Calculated properties

With HSE06, we obtain for B on Si's site near the interface of SiO2 on Si(001) (model 3) (located in Si, interface 1 at a distance of 3.5 Å) (remark: one site in one model; shallow levels aren't counted) a stable charge across the gap of Si of -1 e.